DFT results

Q: What does SCAN give for the (001) face of titanium dioxide-II (Pbcn, #60) (slab thickness = 9.9 Å) (remark: doubtful: it includes the strain energy of another functional's geometry)?
A: The surface energy is 1.3 J/m².
As measured, TiO2 (rutile, P42/mnm) has a mean surface energy of 2.2 J/m² (surface enthalpy).

Task: estimate the PET-OMat-S (machine-learned potential) result for the (111) face of cubic silver oxide (Pn-3m, #224) (slab thickness = 10.9 Å).
Answer: surface energy 0.5 J/m²

Task: estimate the PBE+D3(BJ) result for the (100) face of NaAg2SbS4 (I-42m, #121) (slab thickness = 6.1 Å) (remark: doubtful: it includes the strain energy of another functional's geometry).
Answer: surface energy 0.5 J/m²

Q: What does DFT (LDA) give for the (110) face of Al2CoCu (P4/mmm, #123) (slab thickness = 8.0 Å) (remark: doubtful: it includes the strain energy of another functional's geometry)?
A: The surface energy is 1.9 J/m².